First-principles data

Task: estimate the PBEsol result for BaCaO2 (space group Pnma).
Answer: E_form -2.8 eV/atom